Simulation summary

We ran HSE06-D3(BJ)//r2SCAN+rVV10 on the reaction O-H* + ZnEt2 → O-ZnEt* + C2H6 (first ligand exchange) on α-cristobalite SiO2(101) bearing 2.4 OSiMe3 groups and 2.4 OH groups per nm² (periodic cell with a 1.63 nm² cross section) (remark: not checked against measurements) and found that its adsorption energy prior to reaction (negative values indicate binding) is -0.72 eV, its reaction energy after byproduct desorption, relative to the separated reactants is -1.40 eV, its ΔE_rxn from separated reactants to products still adsorbed on the surface is -1.64 eV and its energy cost of releasing the product molecule from the surface into the gas phase is 0.24 eV.
We ran rev-vdW-DF2//r2SCAN+rVV10 on the reaction Si2Cl6(g) → SiCl3* + SiCl3* (dissociative adsorption) at two neighbouring rebonded atoms at a step's foot (bare Si and bare Si) on Si(001)-(2×1) with SB steps having rebonded edges and H passivation away from the reaction site (4.73 nm² slab cell) (remark: not checked against measurements) and found that its adsorption energy prior to reaction, negative for binding is -1.51 eV and its reaction energy relative to the separated reactants is -3.14 eV.